HSE06+SOC run on Ag2CuSbS4 (space group I-42m), holes finished: Seebeck coefficient at 600 K (doping 1e+18 per cm³) = 632 μV/K, Seebeck coefficient at 600 K (doping 1e+19 per cm³) = 441 μV/K, Seebeck coefficient at 600 K (doping 1e+20 per cm³) = 251 μV/K, Seebeck coefficient at 600 K (doping 1e+21 per cm³) = 111 μV/K
HSE06+SOC run on Cu2MoTe4 (copper molybdenum telluride) (space group #121), conduction electrons finished: Seebeck coefficient at 600 K (doping 1e+18 per cm³) = -654 μV/K, Seebeck coefficient at 600 K (doping 1e+19 per cm³) = -494 μV/K, Seebeck coefficient at 600 K (doping 1e+20 per cm³) = -304 μV/K, Seebeck coefficient at 600 K (doping 1e+21 per cm³) = -151 μV/K
HSE06+SOC run on InS (indium sulfide) (space group #187), positive charge carriers (holes) finished: Seebeck coefficient at 600 K (doping 1e+21 per cm³) = 48 μV/K
r²SCAN+SOC run on Li2La2Si3 (lithium lanthanum silicide) (space group #63), conduction electrons (remark: The undoped crystal's own electrons and holes change the coefficient by 10 μV/K or more up to 10²⁰ per cm³ at 300 K, up to 10²¹ at 600 K and up to 10²¹ at 900 K, and the second set's often at heavier doping and lower temperature too. Those values hang on the overlap, and on giving electrons and holes the same relaxation time. r2SCAN can close a real gap) finished: Seebeck coefficient at 600 K (doping 1e+18 per cm³) = -15 μV/K